## Pd5Zn2Si in Pbam
DFT (PBEsol) results
density of states within about 0.4 eV of the Fermi level: 0.276 states/eV per atom

## Au4InSb in P2/c
hybrid DFT (HSE06) results
density of states within about 0.4 eV of the Fermi level: 0.306 states/eV per atom